Simulation summary

Formula  Symmetry  Functional  Energy separation ΔE to the next valence band [eV]
Sr4BaO5  C2/m, monoclinic  r²SCAN  0.00
Sn4TiO10  P-1, triclinic  r²SCAN  0.05
C14H4O6  P21/c, monoclinic  r2SCAN+rVV10  0.00
sodium stannate (Na2SnO3)  C2/m, monoclinic  r²SCAN  0.00
AuBiOSe  P21, monoclinic  r²SCAN  0.00
CaK2RbI5  Immm, orthorhombic  r2SCAN+rVV10  0.02
Au2CaSr4O8  I4/mmm, tetragonal  r²SCAN  0.17
Ca2SrBaSb2O  I4mm, tetragonal  r2SCAN+rVV10  0.00